Calculated properties

crystal, symmetry, system, theory, result
wurtzstannite CZTS, -, "Hg_Zn, 1 out of 4", MACE-MPA-0 (machine-learned potential), energy of substitution 1.34 eV
Zr6C3N2, C2/m, -, HSE06, theoretical band gap 0.00 eV